First-principles data

- NiTi₆N₇ in P2₁/m: DFT-r2SCAN (remark: the magnetic order is undecided) largest atomic moment 0.76 μB, magnetisation 0.07 T, size of the spin polarisation at Fermi level 15 %, lead of parallel spins over the best other order 1 meV per magnetic atom
- FePtGa in P63/mmc: DFT-r2SCAN calculated band gap 0.00 eV
- ZrF₄ in Cmme: r2SCAN+rVV10 magnetic moment 0.00 μB/atom
- TiC₆ in R3̄m, double counting: fixed, bands: r2scan, kelvin: 600: r2SCAN+DMFT at 600 K with a fixed double counting, paramagnetic paramagnet's gap by DMFT 0.0 eV, paramagnet's largest lasting local moment along one axis by DMFT 1.00 μB, largest instantaneous local moment along one axis by DMFT 1.73 μB